{"compound": "a-Al2O3 surface, no adsorbates", "system": "ligand transfer O* + SiF4 → O-SiF3* + F*, which hands F to a top Al atom (originally bonded to 3 O), simulation cell with a 1.11 nm² cross-section parallel to the surface", "method": "r²SCAN+rVV10", "remark": "not checked against measurements; one patch of a glass that a learned potential made", "E_ads before reaction (negative = bound) [eV]": -2.14, "reaction energy ΔEr from the isolated reactants to the product [eV]": -2.16, "reaction energy relative to the separated reactants, at the most favorable site found [eV]": -2.24}